Cu2GeO4 (P42/mcm, tetragonal)
functional: r2SCAN+U
volume: 11.7 Å³/atom

NaCl-type CrSe
functional: DFT-r2SCAN
formation energy per atom: -0.70 eV per atom